First-principles data

Ga4Al2As3Sb3 (P3m1, No. 156), (0001) biaxial strain, ε = -3% by PBEsol → cell volume per atom 25 Å³/atom
Ba2Pd3SiZn4 (C222, No. 21) by HSE12s → cell volume per atom 21 Å³/atom
CS2 (Pbcn, No. 60) by rVV10 → cell volume per atom 25 Å³/atom
Y2Co6Al3B (P-6m2, No. 187) by PBEsol → cell volume per atom 13 Å³/atom
Pb4MgS3Se2 (I4mm), +1.5% shear strain between [100] and [001] by HSE06 (remark: doubtful: the cells may differ in a second way, such as a distortion that only some of them made, so their differences needn't come from the stated change) → calculated Eg 1.2 eV
ScTiHf2Pd12 (I4/mmm, No. 139), under uniaxial strain of -1.5% in the [100] direction by r2SCAN → density of states N(E) averaged over approximately EF ± 0.4 eV 0.150 states/eV per atom, strain energy 2.836 meV per atom, uniaxial normal stress (compression negative) -4.009 GPa
UNi2P2 (P4/nmm) by HSE06 (remark: doubtful) → formation energy -1.1 eV/atom
Zr4In2AlGa (Cmmm, No. 65), (001) biaxial strain, ε = +2% by PBEsol → density of states N(E) averaged over approximately EF ± 0.4 eV 0.689 states/eV per atom, strain energy 10.31 meV per atom, average in-plane normal stress (+ tensile, − compressive) 3.954 GPa
K2Ti4O9 (C2/m, No. 12), under uniaxial strain of -1.2% in the [010] direction by HSE06 (remark: doubtful: the k-points may have missed a band edge, or a crossing of bands) → effective mass of electrons 2.28 mₑ
NaPdTl2F6 (I4/mmm, No. 139) by SOGGA → calculated Eg 0.0 eV
InAlS2Se (Cmc2_1, No. 36) by LDA (remark: doubtful: it includes the strain energy of another functional's geometry) → formation energy -0.9 eV/atom
Ga2S3 (R-3m, No. 166), pressure: 6 GPa by HSE06+D3(BJ) → calculated Eg 0.5 eV [expt.: Ga2S3 (Cc) at ambient pressure: band gap = 2.8 eV]